When Li2CaMgBr4Cl2 in P1 (+1% uniaxial strain along [010]) is calculated with PBEsol, the energy relative to the unstrained cell is 0.254 meV/atom and the uniaxial stress, positive in tension is 0.338 GPa.
We ran PET-OMat-S (machine-learned potential) on Sc2TiTe4 in Cmmm, #65 and found that its lowest optical phonon at the zone centre (negative if imaginary) is 23.36 cm⁻¹.
When L12 NbCo3 in Pm-3m, #221 is calculated with mBEEF, the volume is 11.5 Å³ per atom.
We ran PBEsol on Co2AlSi2 in P-3m1, #164 (+3% (0001) biaxial strain, out-of-plane dimension fixed) and found that its calculated band gap is 0.00 eV.